DFT results

We ran r2SCAN, with independent particles on Bi2O2Te (bismuth oxytelluride) (I4/mmm) (gap: own, wavelength: 365, period: 100, width: 30, height: 150) and found that its film's refractive index n at 365 nm is 3.51 and its film's extinction coefficient k at 365 nm is 2.34.

When Ti8C4N3 (C2/m) (gap: HSE06, wavelength: 365, period: 100, width: 30, height: 150) is calculated with PBEsol, with independent particles, the film's refractive index n at 365 nm is 3.04 and the film's extinction coefficient k at 365 nm is 2.29.

We ran r2SCAN, with independent particles on Ti4CrTe2 (I4/mcm) (gap: HSE06, wavelength: 365, period: 100, width: 30, height: 150) and found that its film's refractive index n at 365 nm is 2.87 and its film's extinction coefficient k at 365 nm is 2.54.

When Sc2Zr3Ge4 (Pnma) (gap: HSE06, wavelength: 365, period: 100, width: 30, height: 150) is calculated with r2SCAN, with independent particles, the film's refractive index n at 365 nm is 2.75 and the film's extinction coefficient k at 365 nm is 2.24.

We ran r2SCAN, with independent particles on hcp scandium (gap: HSE06, wavelength: 365, period: 100, width: 30, height: 150) and found that its film's refractive index n at 365 nm is 1.35 and its film's extinction coefficient k at 365 nm is 2.39.

When θ-dinickel silicide (P63/mmc) (gap: HSE06, wavelength: 365, period: 100, width: 30, height: 150) is calculated with PBEsol, with independent particles, the film's refractive index n at 365 nm is 2.60 and the film's extinction coefficient k at 365 nm is 1.76.

When half-Heusler GdPdBi (gap: own, wavelength: 365, period: 100, width: 30, height: 150) is calculated with r2SCAN, with independent particles, the film's refractive index n at 365 nm is 3.03 and the film's extinction coefficient k at 365 nm is 2.02.

We ran r2SCAN+U, with independent particles on Fe2O2(TeO3) (P21/c) (gap: own, wavelength: 365, period: 100, width: 30, height: 150) and found that its film's refractive index n at 365 nm is 2.70 and its film's extinction coefficient k at 365 nm is 0.70.

We ran PBEsol, with independent particles on Co3Pd4 (R-3m) (gap: HSE06, wavelength: 365, period: 100, width: 30, height: 150) and found that its film's refractive index n at 365 nm is 1.41 and its film's extinction coefficient k at 365 nm is 3.20.

When Bi6NbO12 (R-3) (gap: HSE06, wavelength: 365, period: 100, width: 30, height: 150) is calculated with PBEsol, with independent particles, the film's refractive index n at 365 nm is 3.26 and the film's extinction coefficient k at 365 nm is 0.89.

When NbMoTe4 (P-6m2) (gap: HSE06, wavelength: 365, period: 100, width: 30, height: 250) is calculated with r2SCAN, with independent particles, the film's refractive index n at 365 nm is 3.76 and the film's extinction coefficient k at 365 nm is 2.01.

When Ba3Ru2O9 (R-3m) (gap: HSE06, wavelength: 365, period: 100, width: 30, height: 150) is calculated with r2SCAN, with independent particles, the film's refractive index n at 365 nm is 1.73 and the film's extinction coefficient k at 365 nm is 1.28.

When VMo2O6 (P42/mnm) (gap: HSE06, wavelength: 365, period: 100, width: 30, height: 150) is calculated with r2SCAN+rVV10, with independent particles, the film's refractive index n at 365 nm is 3.05 and the film's extinction coefficient k at 365 nm is 1.24.

We ran PBEsol, with independent particles on Tl3O4 (Fd-3m) (gap: HSE06, wavelength: 365, period: 100, width: 30, height: 150) and found that its film's refractive index n at 365 nm is 2.33 and its film's extinction coefficient k at 365 nm is 0.53.